With DFT-r2SCAN, we obtain for Hf₀.₈₂Y₀.₁La₀.₀₈O₁.₉₁ glass (remark: a learned potential made the glass) an ε(0) of 20.3.
With DFT-r2SCAN, we obtain for Hf₀.₈₇Ta₀.₁₃O₂.₀₆₅ glass (remark: a learned potential made the glass) an ε(0) of 18.6.
Calculations on SiYOxNy glass (Si:Y = 87:13, O:N = 46:54) with DFT-r2SCAN (remark: a learned potential made the glass) yield an ε(0) of 8.09.
With DFT-r2SCAN, we obtain for Ta₀.₃₅Te₀.₆₅O₂.₁₇₅ glass (remark: a learned potential made the glass) an ε(0) of 19.6.
Calculations on Si₀.₇₁B₀.₂₄P₀.₀₅O₁.₉₀₅ glass with DFT-r2SCAN (remark: a learned potential made the glass) yield an ε(0) of 3.69.
Calculations on Al₀.₃₁Ta₀.₂₆Hf₀.₂₃La₀.₂O₁.₈₇₅ glass with DFT-r2SCAN (remark: a learned potential made the glass) yield an ε(0) of 16.3.
With DFT-r2SCAN, we obtain for Hf₀.₆Zr₀.₃₃Sr₀.₀₇O₁.₉₃ glass (remark: a learned potential made the glass) an ε(0) of 20.2.
With DFT-r2SCAN, we obtain for amorphous Si66Mg19Zr15 oxynitride with 12% N (remark: a learned potential made the glass) an ε(0) of 7.59.
With DFT-r2SCAN, we obtain for Zr₀.₄₇Hf₀.₂₇Pb₀.₂₆O₁.₇₄ glass (remark: a learned potential made the glass) an ε(0) of 22.2.
With DFT-r2SCAN, we obtain for Al₀.₆₇B₀.₂Si₀.₁₃O₁.₅₆₅ glass (remark: a learned potential made the glass) an ε(0) of 7.23.
Calculations on Zn₀.₆₅Sn₀.₁₅Al₀.₁₃Si₀.₀₇O₁.₂₈₅ glass with DFT-r2SCAN (remark: a learned potential made the glass) yield an ε(0) of 12.1.
With DFT-r2SCAN, we obtain for amorphous In37Sn30Si22Zn11 oxide (remark: a learned potential made the glass) an ε(0) of 12.3.
Calculations on Zr₀.₅₇Ta₀.₄₃O₂.₂₁₅ glass with DFT-r2SCAN (remark: a learned potential made the glass) yield an ε(0) of 20.6.
With DFT-r2SCAN, we obtain for BMgSiOxNy glass (B:Mg:Si = 60:22:18, O:N = 80:20) (remark: a learned potential made the glass) an ε(0) of 5.73.
Calculations on amorphous Ta73Al21W6 oxide with DFT-r2SCAN (remark: a learned potential made the glass) yield an ε(0) of 14.8.
Calculations on SiBOxNy glass (Si:B = 92:8, O:N = 45:55) with DFT-r2SCAN (remark: a learned potential made the glass) yield an ε(0) of 6.00.
Calculations on amorphous Hf89Si11 oxide with DFT-r2SCAN (remark: a learned potential made the glass) yield an ε(0) of 17.5.
Calculations on Hf₀.₆₄Zr₀.₃₁Ta₀.₀₅O₂.₀₂₅ glass with DFT-r2SCAN (remark: a learned potential made the glass) yield an ε(0) of 20.6.
With DFT-r2SCAN, we obtain for Si₀.₄₇Te₀.₂₇Se₀.₂₆ glass (remark: a learned potential made the glass) an ε(0) of 9.05.
Calculations on Hf₀.₈Ta₀.₁₅La₀.₀₅O₂.₀₅ glass with DFT-r2SCAN (remark: a learned potential made the glass) yield an ε(0) of 18.6.
Calculations on Ge₀.₃₁Sb₀.₂₉Te₀.₁₅S₀.₂₅ glass with DFT-r2SCAN (remark: a learned potential made the glass) yield an ε(0) of 24.2.
With DFT-r2SCAN, we obtain for Al₀.₇Si₀.₂₅Zr₀.₀₅O₁.₆₅ glass (remark: a learned potential made the glass) an ε(0) of 7.01.
Calculations on Hf₀.₉₂Si₀.₀₈O₂ glass with DFT-r2SCAN (remark: a learned potential made the glass) yield an ε(0) of 18.1.
With DFT-r2SCAN, we obtain for La₀.₄₉Ti₀.₂₃Zr₀.₁₆Hf₀.₁₂O₁.₇₅₅ glass (remark: a learned potential made the glass) an ε(0) of 25.6.
With DFT-r2SCAN, we obtain for Ta₀.₄₇Y₀.₃Hf₀.₂₃O₂.₀₈₅ glass (remark: a learned potential made the glass) an ε(0) of 19.5.
Calculations on Zn₀.₇₄Al₀.₂₆O₁.₁₃ glass with DFT-r2SCAN (remark: a learned potential made the glass) yield an ε(0) of 11.5.
Calculations on Sr₀.₅Zr₀.₅O₁.₅ glass with DFT-r2SCAN (remark: a learned potential made the glass) yield an ε(0) of 16.0.
Calculations on Y₀.₅Hf₀.₃₂Al₀.₁₈O₁.₆₆ glass with DFT-r2SCAN (remark: a learned potential made the glass) yield an ε(0) of 16.9.
With DFT-r2SCAN, we obtain for Si₀.₅₂B₀.₄₈O₁.₇₆ glass (remark: a learned potential made the glass) an ε(0) of 3.62.
Calculations on amorphous Zr40Hf30Si30 oxide with DFT-r2SCAN (remark: a learned potential made the glass) yield an ε(0) of 14.8.
Calculations on amorphous Hf58Al42 oxynitride with 31% N with DFT-r2SCAN (remark: a learned potential made the glass) yield an ε(0) of 17.0.
With DFT-r2SCAN, we obtain for HfSiOxNy glass (Hf:Si = 85:15, O:N = 58:42) (remark: a learned potential made the glass) an ε(0) of 21.0.